First-principles data

Within r2SCAN+rVV10, PbNaOBr in P4/nmm is found to have a net magnetic moment μ of 0.00 μB per atom.
LaBiS2Cl2 in Pmn21 was studied in r²SCAN, where its net magnetic moment μ equals 0.00 μB per atom.
Na2NiRuAs2 in Ibam was studied in r²SCAN, where its net magnetic moment μ equals 0.00 μB per atom.
Within r²SCAN, Ca2BN2Cl in R-3m is found to have a net magnetic moment μ of 0.00 μB per atom.
Within r2SCAN+rVV10, Bi4Te2O9Br2 in P4mm is found to have a net magnetic moment μ of 0.00 μB per atom.
Within r2SCAN+rVV10, In4Cd5Ag2Se12 in P21 is found to have a net magnetic moment μ of 0.00 μB per atom.
YCl in R-3m was studied in r2SCAN+rVV10 (remark: the magnetic order is undecided), where its net magnetic moment μ equals 0.43 μB per atom.
Within r2SCAN+rVV10, SiOSe in P21/c is found to have a net magnetic moment μ of 0.00 μB per atom.
Within r²SCAN, Nb2LiNaN4 in R-3m is found to have a net magnetic moment μ of 0.00 μB per atom.
PdMgSi in F-43m was studied in r²SCAN, where its net magnetic moment μ equals 0.00 μB per atom.
Within r²SCAN, ScTaC2 in I41/amd is found to have a net magnetic moment μ of 0.00 μB per atom.
Within r2SCAN+rVV10, AuBa2BO3 in P-3m1 is found to have a net magnetic moment μ of 0.00 μB per atom.
Within r2SCAN+rVV10, MgLi2PH in P4/mbm is found to have a net magnetic moment μ of 0.00 μB per atom.
Within GGA-PBE, Pd2Li2Sb in R-3m is found to have a net magnetic moment μ of 0.00 μB per atom.
AuK in Fm-3m was studied in HSE, where its net magnetic moment μ equals 0.00 μB per atom.
Within r²SCAN, CoLaC2 in Cc is found to have a net magnetic moment μ of 0.00 μB per atom.
Within GGA-PBEsol, LiMgPt2 in Fm-3m is found to have a net magnetic moment μ of 0.00 μB per atom.
NbCa3LiN4 in C2/c was studied in r²SCAN, where its net magnetic moment μ equals 0.00 μB per atom.
Bi2SnSe4 in P3m1 was studied in r2SCAN+rVV10, where its net magnetic moment μ equals 0.00 μB per atom.
Within r2SCAN+rVV10, Ag3SeBr in R3m is found to have a net magnetic moment μ of 0.00 μB per atom.
Nb3Hf2 in R-3m was studied in GGA-PBE, where its net magnetic moment μ equals 0.00 μB per atom.
Li3LuF6 in P312 was studied in r2SCAN+rVV10, where its net magnetic moment μ equals 0.00 μB per atom.
HgAg4Pt4 in I4/mmm was studied in r²SCAN, where its net magnetic moment μ equals 0.00 μB per atom.
ZrSe2 in R-3m was studied in r2SCAN+D4, where its net magnetic moment μ equals 0.00 μB per atom.